Computed values

When YPd2As2 (P-3m1) (at the lattice parameters of YCu2As2) is calculated with AM05, the DOS within ~0.2 eV of E_F is 0.505 states/eV per atom.
We ran AM05 on CuAl (P4/mmm) and found that its DOS within ~0.2 eV of E_F is 0.299 states/eV per atom and its average Fermi velocity is 8.779 10⁵ m/s.
When IrAgCu2Al4 (Cmm2) (at the lattice parameters of IrCoCu2Al4) is calculated with DFT (PBEsol), the DOS within ~0.2 eV of E_F is 0.287 states/eV per atom.
When MgYZn2Al (I-4m2) (at the lattice parameters of MgYZn2In) is calculated with DFT-LDA, the DOS within ~0.2 eV of E_F is 0.497 states/eV per atom.
We ran HSEsol on ZrTa2MoSi2 (Cm) and found that its DOS within ~0.2 eV of E_F is 0.418 states/eV per atom.
When ScPdAg (I4mm) (at the lattice parameters of ScAuAg) is calculated with BEEF-vdW, the DOS within ~0.2 eV of E_F is 0.632 states/eV per atom and the average Fermi velocity is 4.016 10⁵ m/s.
When SrAuGa2Sn (Imm2) is calculated with HSE06 hybrid DFT, the DOS within ~0.2 eV of E_F is 0.269 states/eV per atom.
We ran HSE06 hybrid DFT on BaNi3Li2 (P6/mmm) (at the lattice parameters of BaNi3Zn2) and found that its DOS within ~0.2 eV of E_F is 0.310 states/eV per atom, its degree of spin polarisation around E_F is -32.46 % and its largest atomic spin magnetic moment is 0.220 Bohr magnetons.